{"compound": "GaAlO3", "space_group": "Cm", "system": "+2% biaxial strain parallel to (100)", "method": "DFT-PBEsol", "electron effective mass m* [m_0]": 0.31}
{"compound": "TaNbO5", "space_group": "P2_1/m", "method": "DFT-PBEsol", "electron effective mass m* [m_0]": 0.57}